Calculated properties

thermal ALD of Rh on Rh(111) using Rh(CH<sub>2</sub>CHCH<sub>2</sub>)<sub>3</sub> and N<sub>2</sub>O, doses: 10 Pa for 2 s then 100 Pa for 10 s, with 5 s purges by a mean-field microkinetic model on rev-vdW-DF2 (worse than guessing on published processes) (remark: this model missed its lab check; the model has no sink for the precursor's carbon, so any that stays limits growth; self-limited growth) -> net growth per cycle (GPC) of Rh at 300 °C 1.5 atoms/nm², net growth per cycle (GPC) of Rh at 400 °C 1.7 atoms/nm²